{"compound": "AgAsO₅Zr", "space_group": "C2/c, no. 15", "method": "r2SCAN", "mean atoms-in-molecules (AIM) charge on Ag [e]": 0.72, "mean atoms-in-molecules (AIM) charge on Zr [e]": 2.75, "mean atoms-in-molecules (AIM) charge on As [e]": 2.87, "mean atoms-in-molecules (AIM) charge on O [e]": -1.27}
{"compound": "YRhSb", "space_group": "Pnma", "method": "r2SCAN", "Fermi-level DOS projected onto Y 4d orbitals (per eV per Y atom)": 0.43, "Fermi-level DOS projected onto Rh 4d orbitals (per eV per Rh atom)": 0.51, "Fermi-level DOS projected onto Sb 5s orbitals (per eV per Sb atom)": 0.020, "Fermi-level DOS projected onto Sb 5p orbitals (per eV per Sb atom)": 0.31}
{"compound": "Rb3ZnBr6", "space_group": "Cmc21", "method": "r2SCAN+rVV10", "4p-projected electron count per Rb site in the occupied bands": 6.0, "occupied Rb 4p band center relative to the Fermi level [eV]": -9.77, "3d-projected electron count per Zn site in the occupied bands": 10, "occupied Zn 3d band center relative to the Fermi level [eV]": -5.69, "4p-projected electron count per Br site in the occupied bands": 5.6, "occupied Br 4p band center relative to the Fermi level [eV]": -1.67}
{"compound": "YAg4Zn2", "space_group": "I4/mmm", "method": "r2SCAN", "remark": "metallic, and in good metals electrons carry most of the heat", "K/G": 4.35, "longitudinal wave velocity [km s⁻¹]": 3.82, "transverse sound velocity [km s⁻¹]": 1.60, "mean sound speed [km s⁻¹]": 1.81, "Debye temperature TD [K]": 206, "lower limit of lattice thermal conductivity [W m⁻¹ K⁻¹]": 0.57}